Simulation summary

LaYI6 in R3 by LDA -> electron effective mass m* 1.27 m₀
Sn₃Ge₆Se₄S₂Te₃ in Cm, #8 by LDA (remark: doubtful) -> electron effective mass m* 0.31 m₀
In3Ga2P3As2 in R3m, (11-20) surface, 4.1 Å film by PBEsol -> E_vac − E_VBM 5.4 eV
CuSn₄(110) surface in Ccce, #68, t_film = 5.6 Å by PBEsol -> γ_surf 0.5 J/m^2